## gadolinium oxynitrate (GdO(NO3)) in P-421m, no. 113, wavelength: 193
HSE06 results
193 nm refractive index calculated with the HSE06 hybrid functional: 2.31
birefringence at 193 nm from the HSE06 band structure: 0.747

## La3AlO6 in Ia-3, wavelength: 193
HSE06 results
193 nm refractive index calculated with the HSE06 hybrid functional: 2.28
birefringence at 193 nm from the HSE06 band structure: 0.000